Simulation summary

Q: What does DFT-PBEsol give for Co5PtCu6 [P-62m]?
A: The excess enthalpy over a mechanical mixture of P63/mmc CoCu and P63/mmc PtCu is 8.011 meV atom⁻¹, the Poisson's ratio (Hill) is 0.337, the polycrystalline P-wave velocity is 5.259 km s⁻¹, the transverse elastic wave velocity in the polycrystal is 2.610 km s⁻¹ and the Debye temperature from elastic wave velocities is 388.2 K.